Formula; Space group; System; Method; Remark; Result
orthorhombic strontium stannate; Imma; sheared by +1.5% between the [010] and [100] axes; DFT-r2SCAN; -; "lowest Γ-point phonon frequency excluding acoustic modes (imaginary reported as negative) 65.41 1/cm; orientationally averaged electronic relative permittivity εr,∞ 3.969; orientationally averaged refractive index in the long-wavelength limit 1.992"
chalcopyrite copper gallium telluride; -; [110] axis strained uniaxially by -3%; DFT-r2SCAN; -; average volume per atom 26.9 Å^3/atom
half-Heusler NbIrGe; -; -; WC; -; conduction-band effective mass 0.23 m0
Zr2SnSSe5; P3m1; -; rVV10; without LO-TO splitting; highest-frequency Γ mode without LO–TO splitting 289 1/cm
cubic Y2Rh6BC; Fm-3m; -; DFT-PBEsol; -; "isotropic Poisson ratio (VRH) 0.315; polycrystalline longitudinal sound velocity 5.862 km s⁻¹; aggregate shear-wave velocity VS 3.049 km s⁻¹; Debye temperature ΘD from the average sound velocity 420.0 K"
Na6OPo2; P-3m1; -; DFT-PBEsol; -; calculated bandgap energy 0.66 eV
rhombohedral Zr2CO; R3m; -; WC; -; "DOS within ~0.2 eV of EF 0.161 states/eV per atom; average vF 4.033 10⁵ m/s"
AgSeO3; P21/m; +1.5% biaxial strain in the (001) plane; DFT-HSE06; -; lowest Γ-point phonon frequency excluding acoustic modes (imaginary reported as negative) -187.9 1/cm
ecandrewsite (zinc metatitanate); -; -; MACE-MPA-0 (machine-learned potential); -; average volume per atom 10.7 Å^3/atom
rhombohedral MgScCu3Ag; R3m; -; DFT-r2SCAN; -; "ρ_calc 6.564 g/cm^3; mean nearest-neighbour distance 2.661 Å; a 5.014 Å; c-axis lattice parameter 12.82 Å; mean bond length at the Cu site for 6-fold coordination 2.532 Å; mean bond length at the Ag site for 6-fold coordination 2.581 Å"
tetragonal Zr3W2; I4/mmm; -; DFT-PBEsol; -; "C33 173.9 GPa; C44 30.05 GPa; isotropic Poisson ratio (VRH) 0.375; polycrystalline longitudinal sound velocity 4.057 km s⁻¹; aggregate shear-wave velocity VS 1.816 km s⁻¹; Debye temperature ΘD from the average sound velocity 228.3 K"
cubic CoPt7; Fm-3m; -; DFT-PBEsol; -; formation energy per atom -0.02 eV atom⁻¹